[PBE+D3(BJ)] ordered PtS1.5Se0.5 [#156]: computed smallest direct gap = 0.805 eV
[HSE06@PBE] SnBiSbTe4, free-standing 2D crystal, +3% in-plane uniaxial strain perpendicular to the shortest lattice vector, other dimensions fixed: computed smallest direct gap = 1.045 eV